First-principles data

| Formula | Case | Functional | O-Hf bond length (min) [angstrom] | max. O-Hf bond distance [angstrom] | O–Si(ads) bond length [angstrom] |
|---|---|---|---|---|---|
| monoclinic HfO<sub>2</sub>(-111) hydroxylated to 2.3 bridged and 2.3 terminal OH groups/nm² | surface O atom (bonded to 3 Hf, and to Si of the adsorbate; 1.2 Å below the adsorbate-free surface's top heavy atom) beside intact adsorbed SiF4, 0.76 nm⁻² coverage | r2SCAN+rVV10 | 2.25 | 2.31 | 1.79 |